Calculated properties

Compound	Symmetry	Case	measured	Theory	Remark	Result
AtCl$_3$	Cmc2$_1$	+1.8% shear strain between [100] and [001]	-	PET-MAD-S 1.6+D3(BJ) (machine-learned potential)	doubtful: it relaxed to a cell whose proportions differ from the given one's by over 8%	lowest optical phonon frequency at Γ (imaginary shown as negative) 35.01 1/cm
AlYN$_2$	P3m1	-	-	MS2	-	effective mass of electrons 0.25 m0
strontium metaphosphate	C2/m	-	SrP2O6 (phase not stated): formation enthalpy = -587.5 kcal/mol (derived from vapour pressure data, Knudsen effusion)	PBEsol	-	ΔH$_f$ -2.3 eV atom⁻¹
AlGa$_2$In$_2$As$_3$P$_2$	Cm	-	-	PBEsol	-	compression modulus 69 GPa
cadmium sulphide	P6$_3$mc	-	CdS (sphalerite, F-43m): band gap = 2.4 eV	PBEsol+D3(BJ)	-	calculated direct band gap 0.956 eV
PbAg$_2$Cl$_4$	C2/m	on the lattice of Ag2PbBr4	-	PBEsol	without LO-TO splitting	maximum zone-center phonon frequency (no LO-TO splitting) 211 1/cm
Sn$_2$CdMgAs$_4$	I-4	-	-	LDA	-	calculated band gap 0.0 eV
Pb$_2$SrO$_2$I$_2$	C2/m	+3% biaxial strain in the (001) plane	-	r2SCAN+rVV10	-	a-axis lattice constant 13.81 Å; unit cell dimension b 4.225 Å; c lattice constant 8.709 Å; ρ 6.426 g/cm^3; mean NN distance 2.558 Å; minimum first-shell distance around I 3.250 Å